First-principles data

[HSE06 ΔSCF on r2SCAN+rVV10 geometries] bare α-Al2O3 (0001) substrate, surface Al atom (bonded to 3 O, and to O of the adsorbate; 0.1 Å above the adsorbate-free surface's top heavy atom; one of 3 alike) beside intact adsorbed W(CO)6, coverage 0.73 × 10¹⁴ cm⁻² (remark: its lab check passed, but had no case like this; its calibration, in a metal, may not carry over): Al 2p3/2 core ionization energy (relative to the vacuum level of the surface with no adsorbate, calibrated using one experimental peak) = 78.89 eV